crystal; theory; remark; result
Σ3 (111)[1-10] symmetric tilt grain boundary (coherent twin) in fcc Ir; r2SCAN meta-GGA; this method missed its lab check; "grain-boundary energy γ_GB 0.236 J/m²; excess volume per unit area 0.00 Å"
the Σ3 (110) twist grain boundary in diamond-cubic Ge; r2SCAN meta-GGA; not checked against measurements; "grain-boundary energy, γ_GB 0.646 J/m²; excess volume per unit area 0.15 Å"